compound	space group	system	theory	remark	result
CoPtSe4	P2/m	atomically thin sheet, 2 layers	DFT (LDA)	-	density of states within about 0.2 eV of the Fermi level 0.712 states/eV per atom
Ru2IrCo2	R3m	-	PET-OMat-S (machine-learned potential)	-	shear modulus (Hill average) 149.6 GPa; Young's modulus (Hill average) 369.4 GPa; elastic constant C11 472.9 GPa; elastic constant C12 140.3 GPa; elastic constant C13 99.75 GPa; elastic constant C33 464.9 GPa
TaNbWAl9	Fmm2	neutral Ta-on-Al antisite (next to 8 Al, 1 Nb, 1 Ta and 2 W), 36-atom cell, from the pure elements	rMS-RPBEl	doubtful: it includes the strain energy of another functional's geometry	formation energy 0.70 eV
HfZr3CN3	Pm-3m	neutral N on the C site, 32-atom cell, from the pure elements	PET-OMAD-S (machine-learned potential)	-	formation energy -1.83 eV